r²SCAN run on amorphous In-Ga-Zn-O (In:Ga:Zn = 5:1:3), Zn atom (bonded to 4 O; 3.94 Å from the defect) at an O vacancy holding one H (charge +1; as H on metal; the missing O was bonded to 1 In, 1 Ga and 1 Zn; nearest metals Ga at 1.7 Å, Zn at 1.8 Å, In at 2.3 Å, Zn at 3.4 Å and In at 3.5 Å) (remark: not checked against measurements; a learned potential made the glass; without the cell's charged background, about 0.2 eV higher per unit of positive charge; with the core hole its sign may differ) finished: initial-state Zn 1s core-level binding energy shift relative to the Zn average in the defect-free film = 0.12 eV, initial-state zinc 1s core-electron binding energy minus that of the same atom without the defect = 0.01 eV
r²SCAN+rVV10 on rescaled rev-vdW-DF2 geometries run on substitutional Pd on the Ni site 4.4 Å below the Ni-terminated δ-Ni2Si(100) surface, shortest axis b, longest axis c (remark: the same calculation in rev-vdW-DF2 missed its lab check on pure metals; the clean slab may be magnetic) finished: E_sub (Pd from Pd(s), Ni to FM Ni(s)) = 0.12 eV
r²SCAN+rVV10//rev-vdW-DF2 run on CH3OH(ads) → CH3O(ads) + H(ads) on Ir(211) at a F precoverage of 12.8 nm⁻², supercell area of 1.09 nm² (remark: the same calculation in rev-vdW-DF2 missed its lab check on clean surfaces' barriers; the barrier may be far too high, as the path may not begin at the reactant's lowest pose) finished: forward activation barrier from the adsorbed reactant = 1.52 eV, transition-state destabilisation relative to the clean surface, both energies referenced to the gas (positive = less stable) = 0.55 eV
RPBE//rev-vdW-DF2 run on Rh(100) with adsorbed Al(CH3)2Cl (remark: the same calculation in rev-vdW-DF2 missed its lab check; some starts fell apart, so it may be short-lived) finished: surface binding energy of the adsorbate, E_b (negative if bound) = -0.81 eV, formation energy ΔE_f with respect to solid aluminum and gaseous CH4, HCl and H2 = -0.56 eV
HSE06 ΔSCF on r²SCAN+rVV10 geometries run on Si(100)-(2×1) slab with one OH at the same end of every dimer in a row and one H at the opposite end, C atom (in C4H12NSi; bonded to 3 H and C; one of 2 alike) of the adsorbed product of the step O-H* + SiH2(NEt2)2 → O-SiH2(NEt2)* + HNEt2, coverage 0.85 × 10¹⁴ cm⁻² (remark: not checked against measurements; the surface is metastable, as it has a lower form; the product may have lower forms) finished: C 1s BE shift relative to C bonded to 3 H and C in isolated gas-phase BDEAS = -0.48 eV
LC-ωPBE-D3(BJ)/SMD//B3LYP-D4 with no outer waters run on [Ge(OH)6]2- + C6H5NO2 = [Ge(C6H4NO2)(OH)5]2- + H2O (aqueous), ligand, in any protonation state: picolinate (remark: not checked against measurements, and ωB97M-V/SMD's mean absolute error on binding constants is 9.3 log units) finished: decimal logarithm of the equilibrium constant K at 25 °C = 5.6
HSE run on wurtzite gallium(III) nitride in P6_3mc, no. 186, pair made of boron incorporated on the gallium sublattice and calcium incorporated on the gallium sublattice, charge 0, spin 1/2, about Cs symmetry, nucleus: Ga with 4 N at 1.88 to 1.96 Å, 1.96 Å from the atom with the most spin, mean of 2 alike (remark: the isotropic part lacks core polarization) finished: A_iso(⁶⁹Ga) = -96.7 MHz, axial hyperfine coupling constant b of ⁶⁹Ga (with A∥ = a + 2b) = -0.90 MHz
a mean-field microkinetic model on r²SCAN+rVV10//rev-vdW-DF2 (worse than guessing on published processes) run on thermal ALD of CuAl2 on Al/Cu-terminated θ-CuAl2(101) from Cu(P(CH3)3)Cp, then Al(CH3CH(CH2)CH3)3, doses: 10 Pa for 2 s then 100 Pa for 10 s, with 5 s purges (remark: this model missed its lab check; the precursor already loosens a ligand as it lands; the model has no sink for the precursor's carbon, so any that stays limits growth; saturation is unsure, as dense layers rebuild the surface; self-limited growth, off the film's composition; the amount may depend on the film's assumed reach) finished: net Al gain per ALD cycle at a substrate temperature of 100 °C = 2.2 atoms/nm², net Cu gain per ALD cycle at a substrate temperature of 100 °C = 8.5 atoms/nm²
HSE06 ΔSCF on r²SCAN+rVV10 geometries run on bare monoclinic HfO2(001), F atom (in C5HF6O2; bonded to C; F-C 1.32 Å; one of 2 alike) of reacted hexafluoroacetylacetone (enol) (split into C5HF6O2 (on Hf and O) and H (on O)), coverage 0.95 per nm² (remark: its lab check passed, but had no case like this; the surface is metastable, as it has a lower form; other products may be lower) finished: E_B(F 1s) (adsorbate-free surface E_vac = 0, calibrated to one experimental line) = 693.39 eV
B3LYP-D4/C-PCM run on HO2⁻-mediated oxidation of the Si-Si bond of SiH3-SiH3 (cluster model for Si) in water, additional explicit waters: none, etchant: 1 mol/L, oxidation mechanism: stepwise (remark: this method missed its lab check; with so few waters the barrier may be far off) finished: Gibbs free energy rise ΔG (25 °C, between the two barrier-defining points of ωB97M-V) = 29.9 kJ/mol
r²SCAN run on an O vacancy with added H near the interface of amorphous Al2O3 on amorphous SiO2, 2.6 Å into the amorphous Al2O3 from interface 1 (remark: one site in one model; the passivant doesn't stay bonded at the defect; its depth differs with its charge; this method missed its lab check) finished: O-H bond length, charge state +3 = 1.009 Å, harmonic wavenumber of the O-H stretching vibration for charge state +3 = 2937 cm^-1, O-H stretch wavenumber with anharmonic correction, charge +3 = 2564 cm^-1, O-D stretch frequency in the harmonic approximation, charge state +3 = 2138 cm^-1, anharmonic O-D stretch wavenumber at charge state +3 = 1944 cm^-1
LAK ΔSCF on r²SCAN geometries run on glassy Ga2O3, O atom (of a hydroxyl; neighbours Ga at 1.83 Å (which has 4 O), Ga at 1.94 Å (4 O); H at 1.006 Å; 1.01 Å from the defect) at interstitial H (charge +1; as a hydroxyl; nearest metals Ga at 2.3 Å, Ga at 2.4 Å, Ga at 2.4 Å, Ga at 2.5 Å and Ga at 2.9 Å) (remark: a learned potential made the glass; without the cell's charged background, about 0.2 eV higher per unit of positive charge) finished: ΔBE(O 1s) relative to the O mean in the defect-free film = 1.25 eV
r²SCAN run on fcc Cu Σ9 (114)[1-10] symmetrical tilt grain boundary with Ta impurity, energetically preferred site, 1.08 nm² of boundary area per solute atom finished: r_min(Ta–Cu) measured from the solute = 2.59 Å, Bader charge on the Ta solute atom = 1.21 e, Ta solute Voronoi volume = 13.3 Å3
r²SCAN run on rutile germania, pair made of silicon incorporated on the germanium sublattice and a vacancy on the oxygen sublattice, lowest-energy configuration for each charge state (remark: not checked against measurements) finished: V_rel (q = +2, E_F = VBM) = -0.6 Å3, Ω_rel for q = +2 with E_F at the conduction-band minimum = 15.8 Å3, gradient of formation energy against tensile biaxial strain, (001) plane, charge +2, p-type limit (E_F at VBM) = -8 meV/%, linear coefficient of E_f(ε) for uniaxial stress in the [100] direction, ε > 0 in tension, charge state +2, ε_F at the VBM = -2 meV/%
HISS run on alpha-Al2O3 in R-3c, Te on O's site, net spin 0 μB at charge 0 and 1 μB at charge -1 (remark: one charge is never the lowest (negative U); such values missed their lab check) finished: vertical photoionization energy for electron emission from charge state -1 = 3.50 eV, vertical transition energy for radiative hole capture, initial charge state -1 = 5.94 eV
HISS + transition-state theory with a kT/h prefactor run on near-interface O vacancy in HfO2/Ge(001), 0.4 Å into the amorphous HfO2 from interface 1, the upper (001) face of Ge against HfO2, total charge 0, reaction: the O vacancy + H2 → 2 H on its cations (remark: one path at one site in one model; the bonds that change differ from those named; not checked against measurements) finished: log10 of the forward rate constant (s⁻¹) from the ZPE-corrected barrier at 125 °C = -8.4, log10 of the forward rate constant (s⁻¹) from the ZPE-corrected barrier at 400 °C = 0.5, log10 of the ZPE-corrected reverse rate constant in s⁻¹ at 125 °C = -14.1, log10 of the ZPE-corrected reverse rate constant in s⁻¹ at 400 °C = -2.8
HISS run on V_O + 2F near the SiO2/4H-SiC(11-20) interface, z = 0.6 Å into amorphous SiO2, with z = 0 at interface 1 (remark: one site in one model; not checked against measurements) finished: ΔE_pass (molecular F2 reference, E_F at 4H-SiC midgap, negative if exothermic) = -7.94 eV, passivation reaction energy (negative if exothermic) from 2 HF, releasing H2 (Fermi level at mid-gap of 4H-SiC) = -1.86 eV
PBEsol ΔSCF on r²SCAN+rVV10 geometries run on clean TiN(100), Cl atom (bonded to Ti of the surface) of reacted SiH3Cl (split into SiH3 (on N and Ti) and Cl (on Ti)), coverage 0.86 × 10¹⁴ cm⁻² (remark: not checked against measurements; other products may be lower) finished: BE(Cl 2p3/2) + Φ(adsorbate-free surface) − BE(Cl 2p3/2, Cl bonded to Si in SiH3Cl gas) = -4.68 eV
r²SCAN+rVV10//rev-vdW-DF2 run on dissociation AlH(Me-amd)* → AlH* + Me-amd* on the Co(0001) surface, Me-amd: N,N'-dimethylacetamidinate (remark: the same calculation in rev-vdW-DF2 missed its lab check) finished: forward activation barrier from the adsorbed reactant = 0.96 eV
vdW-DF2 run on XeF2 on θ-TaN(0001) carrying a complete NH overlayer in the lattice sites of the next N layer, coverage 1.12 per nm², reacted: split into Xe (unbound) and 2 × HF (with H from the surface, unbound), 2 Xe-F bonds opened (remark: not checked against measurements; an idealized termination) finished: adsorption energy of the reacted state relative to the gas-phase molecule (negative if exothermic) = -3.58 eV
GGA-PBEsol run on rock-salt MgO with 1 Sc for Mg and 1 Li for Mg in 16 formula units, lowest arrangement found, stress-free, space group I4/mmm, pseudocubic axes a ≤ b ≤ c (remark: the same calculation in r2SCAN+rVV10 missed its lab check) finished: soft-mode frequency along the a axis = 341 cm^-1, soft-mode frequency ω_s in the b direction = 341 cm^-1, soft-mode frequency along the c axis = 334 cm^-1, soft-mode fraction of the ionic dielectric tensor component ε_ion,aa = 0.14, Δε_soft/ε_ion along b = 0.14, c-axis soft-mode contribution normalized to the c-axis ionic dielectric constant = 0.28
TASK run on Ge interstitial near the interface between HfO2/SiO2 and Si0.75Ge0.25(001) strained to Si, 2.3 Å into the amorphous SiO2 from interface 4, the lower (001) face of Si0.75Ge0.25 against SiO2, bonded to 3 O at charge +2, bonded to 1 H + 1 O + 1 Si at charge 0 (remark: one site in one model; shallow levels aren't counted; the defect moves or rebonds away from this site) finished: sole stable charge state within the Si0.75Ge0.25 band gap = 0.00 e
RPBE ΔSCF on r²SCAN+rVV10 geometries run on O(2×1)/Mo(110) with threefold-hollow adsorption at θ_O = 0.5, O atom (in C11H19O2; bonded to C, and to 2 Mo of the surface; one of 2 alike) of reacted 2,2,6,6-tetramethyl-3,5-heptanedione (enol) (split into C11H19O2 (on Mo) and H (on O)), coverage 0.55 × 10¹⁴ cm⁻² (remark: not checked against measurements; other products may be lower) finished: core-level O 1s binding-energy shift (relative to O bonded to C in gaseous Hthd, after adding the adsorbate-free surface's work function) = 0.15 eV
HISS run on m-zirconium dioxide, vanadium incorporated on the zirconium sublattice, total magnetic moment 0 μB for q = +1 and 1 μB for q = 0 (remark: such values missed their lab check) finished: E_em for electron capture at q = +1 (vertical, if radiative) = 2.93 eV, vertical photoionization energy for electron emission from charge state 0 = 5.49 eV
r²SCAN run on tetragonal niobium trialuminide in I4/mmm, no. 139, zirconium incorporated on the aluminum sublattice, lowest-energy inequivalent site (remark: not checked against measurements) finished: heat of solution of zirconium (references: bulk Zr and bulk Al) = 0.97 eV
r²SCAN run on ruthenium metal in P6_3/mmc, no. 194, ordered alloy formed by replacing 1 out of every 16 Ru atoms with Os, Ru15Os (P-6m2), uncharged cell, stretched in the [0001] direction with all other strains free to relax finished: dilatation at 1% applied strain in tension = 0.5 %, dilatation at 2.5% applied strain in tension = 1.4 %, dilatation at 5% applied strain in tension = 3.0 %, dilatation at 7.5% applied strain in tension = 4.7 %, dilatation at 8.8% applied strain in tension = 5.5 %, dilatation at 10% applied strain in tension = 6.4 %
r²SCAN run on Y at the coincidence interface of Cu(111) with N-terminated TiN(111), one solute atom per 0.66 nm², matched at 4:3 surface cells, rotated by 30°, TiN strained by -2.4% and -2.4% (remark: not checked against measurements; an idealized interface, with no sites tried inside the TiN; may depend strongly on the coverage; the two sides sheared, so it depends on the coverage) finished: solute free-surface segregation energy, TiN fracture surface vs bulk Cu substitutional site (negative if favourable) = -5.62 eV
HSE06 ΔSCF on r²SCAN geometries run on a-GaZnO (Ga:Zn = 2:1), O atom (of a hydroxyl; neighbours Ga at 1.84 Å (which has 4 O), Ga at 1.93 Å (5 O); H at 1.008 Å; 1.01 Å from the defect) at interstitial H (charge +1; as a hydroxyl; nearest metals Ga at 2.3 Å, Ga at 2.5 Å, Ga at 2.5 Å, Ga at 2.7 Å and Zn at 2.8 Å) (remark: a learned potential made the glass; includes a lasting rearrangement of the glass; without the cell's charged background, about 0.2 eV higher per unit of positive charge) finished: ΔBE(O 1s) relative to the O mean in the defect-free film = 1.32 eV
r²SCAN run on Ni atom inserted into amorphous GeSe, net charge -1, mean of per-cell minimum-energy sites (remark: a learned potential made the glass) finished: Bader partial charge of nickel = 0.11 e, net magnetic moment (spin) = 1 μB
HSE run on cubic ordered ZnSe0.25S0.75 in P-43m, no. 215, bismuth incorporated on the selenium sublattice, ordered alloy (remark: this charge state isn't settled) finished: distance between Bi and its nearest neighbor Zn in the -1 charge state = 2.52 Å, off-center distance of the Bi dopant, charge state -1 = 0.01 Å
r²SCAN+rVV10 run on Zn5 supported on trimethylsilylated α-cristobalite SiO2(101) with OSiMe3 and OH surface densities of 2.4 and 2.4 nm⁻², respectively, most stable structure located, not reacted with the substrate (remark: this method missed its lab check; an atom lies within the surface) finished: ΔE per atom relative to bulk metal = 1.21 eV, average binding energy per atom of the supported cluster, free-atom reference (positive = bound) = 0.48 eV, E_3 + E_2 − E_N (adsorbed clusters, N the total number of atoms) = 0.92 eV
PBEsol ΔSCF on HSE06 geometries run on Al2O3 on In0.5Ga0.5As(110), As atom (bonded to 1 Si at 2.42 Å, 1 Ga at 2.48 Å and 1 In at 2.67 Å; bonded to the added Si; 0.5 Å into the In0.5Ga0.5As from the interface) at a Ga dangling bond (backed by three As) with Si in place of the Ga (charge +1; spin moment 1 μB; 1.0 Å into the In0.5Ga0.5As from the interface) in a stack (remark: atoms' shifts narrowly missed their lab check; one small model of the interface; the alloy is an ordered stand-in) finished: initial-state As 3d binding energy shift relative to the same atom in the defect-free structure = 0.57 eV, final-state component of the As 3d CLS vs. the same atom in the defect-free cell = -0.07 eV